MoZnN2 (space group R3m, #160) by DFT-r2SCAN => net magnetic moment μ 0.00 μB/atom